First-principles data

Compound  Symmetry  Case  Functional  Remark  Result
Y2Ir3Ga  P63/mmc  (10-10) surface, 14.2 Å film  DFT-LDA  doubtful: it includes the strain energy of another functional's geometry  surface energy per unit area 2.49 J/m²
Sc4AuAg2In intermetallic  R-3m, #166  neutral Au monovacancy (VAu), cell size N_atoms = 32  HSE  -  DOS near E_F (about ±0.4 eV) 0.567 states/eV per atom
La2PdAgGe2  P-6m2  neutral Pd vacancy, 24-atom cell, from the pure elements  optB88-vdW  doubtful: it includes the strain energy of another functional's geometry  defect formation energy 1.64 eV
MnFe15 intermetallic  Pm-3m, #221  neutral Fe monovacancy (VFe) (site 2 of 4), cell size N_atoms = 32  MS-B86bl  -  DOS near E_F (about ±0.4 eV) 1.034 states/eV per atom; spin polarisation near the Fermi level -2.94 %; total spin magnetic moment of the cell 75.65 μ_B; highest spin magnetic moment among all atomic sites 2.788 μ_B
In7N6As  P1, #1  neutral In monovacancy (VIn) (site 5 of 7), pure-element reservoirs, 28-atom supercell  r²SCAN-L  doubtful: it includes the strain energy of another functional's geometry  defect formation energy 2.77 eV
AgP2VS6  P2/c, #13  2D form, 1 ML  optB88-vdW  not the ground state  highest spin magnetic moment among all atomic sites 1.837 μ_B
ordered InP0.375As0.25Sb0.375  Cm, #8  neutral In monovacancy (VIn) (site 3 of 8), pure-element reservoirs, 48-atom supercell  MACE-MPA-0 (machine-learned potential)  -  defect formation energy 2.72 eV
ordered Mg0.25Cd0.75S0.5Se0.5  R3m, #160  neutral Cd monovacancy (VCd) (next to 4 Se), pure-element reservoirs, 32-atom supercell  PET-OMat-S (machine-learned potential)  -  defect formation energy 3.10 eV
Sr2Zn6In intermetallic  P-3m1, #164  -  HSE  -  theoretical E_g 0.00 eV
CrRh2Ni5  Pbam  neutral Cr-on-Ni antisite (site 2 of 3), 32-atom cell  GGA-PBEsol  -  DOS near E_F (about ±0.4 eV) 1.428 states/eV per atom
TaNb2Mo3 intermetallic  Pmma, #51  (100) slab, thickness t = 9.1 Å  GGA-PBEsol  -  vacuum work function 4.62 eV
NaLaTiO4 (sodium lanthanum titanium oxide)  P4/nmm, #129  (100) slab, thickness t = 5.6 Å  HSE  -  E_vac − E_CBM 1.35 eV